Simulation summary

niobium monophosphide (NbP) (No. 109) (NbAs-type, (001)[110] shear, other stress components relaxed) was studied in DFT-r2SCAN, where its separation of the niobium–phosphorus neighbours most extended by the load when sheared to 17.5% strain equals 2.694 angstrom, its separation of the niobium–phosphorus neighbours most extended by the load when sheared to 21% strain equals 2.741 angstrom, its separation of the niobium–phosphorus neighbours most extended by the load when sheared to 24.5% strain equals 2.790 angstrom and its separation of the niobium–phosphorus neighbours most extended by the load when sheared to 28% strain equals 2.843 angstrom.